{"formula": "Pb5TlCa2", "sg": "Pbam", "xc": "r²SCAN+rVV10", "total magnetic moment per atom [Bohr magnetons per atom]": 0.00}
{"formula": "Ni4Fe3H", "sg": "I4/mmm", "xc": "r2SCAN", "total magnetic moment per atom [Bohr magnetons per atom]": 1.39}
{"formula": "Al3Mg2B10", "sg": "P6/mmm", "xc": "r2SCAN", "theoretical density [g/cm3]": 2.99, "decomposition energy (negative if stable) [meV atom⁻¹]": 0, "cohesive energy (E_coh) [eV atom⁻¹]": 5.23, "density of states at the Fermi level [per eV per atom]": 0.09}
{"formula": "CuBa2O3", "sg": "Immm", "xc": "HSE06, on the structure from r²SCAN+rVV10, of the electrons alone, at long wavelengths", "birefringence δ": 0.381, "refractive index": 2.136}